DFT results

LDA on r2SCAN geometries predicts that slip by 1/2[1-10] on the (111) plane in cubic GaP (space group F-43m, #216) (shuffle-set slip, 2×10²⁰ conduction electrons per cubic centimeter) (remark: not checked against measurements) has an unstable SFE with out-of-plane relaxation only of 1368 mJ/m².

LDA on r2SCAN geometries predicts that slip on (110) with slip vector [001] in cubic AlIr (space group Pm-3m, #221) (2% in-plane biaxial compression) (remark: not checked against measurements) has an unstable SFE with out-of-plane relaxation only of 1744 mJ/m².

DFT (r2SCAN) gives slip by 1/2[1-10] on the (111) plane in cubic CdTe (space group F-43m, #216) (shuffle-set slip, 2×10²⁰ conduction electrons per cubic centimeter) (remark: not checked against measurements) an unstable SFE with out-of-plane relaxation only of 467 mJ/m², a fractional slip displacement at the energy maximum, relaxed only along the plane normal of 0.5 and a τ$_{max}$ (relaxed only along the normal) of 3.44 GPa.

DFT (r2SCAN) predicts that slip by 1/6[11-2] on (111) in C (space group Fd-3m) (in the glide set, beside an intrinsic fault, as in twinning) (remark: not checked against measurements) has a γ$_{usf}$ above the defect-free crystal, relaxed only along the plane normal of 5997 mJ/m², a fractional slip displacement at the energy maximum, relaxed only along the plane normal of 0.5, a τ$_{max}$ (relaxed only along the normal) of 136.37 GPa and a generalized stacking fault energy (GSFE) at the end of the slip path, referenced to the perfect crystal, relaxed only normal to the fault plane of 251 mJ/m².